Calculated properties

When Ca<sub>3</sub>MgCuAg (No. 139) is calculated with AM05, the D(E) averaged from about 0.4 eV below to about 0.4 eV above E<sub>F</sub> is 0.728 states/eV per atom.